| Formula | Symmetry | Theory | Remark | Bulk modulus [GPa] |
|---|---|---|---|---|
| tetragonal Ga₂PdY₃ | P4/mmm | PET-OMat-S (machine-learned potential) | - | 69 |
| trigonal C₂Zr₃ | P-3m1 | GGA-PBEsol | - | 150 |
| WFe5 | P-62m | GGA-PBEsol | - | 317 |
| orthorhombic ordered BaMgAl₀.₅Ga₂.₅ | C222 | GGA-PBEsol | doubtful: it relaxed to a cell whose proportions differ from the given one's by over 8% | 49 |